Cs2Al2P2S [C2/m, monoclinic], (0 1 0) facet, film thickness 9.9 Å by LDA => valence band maximum below the vacuum level 3.69 eV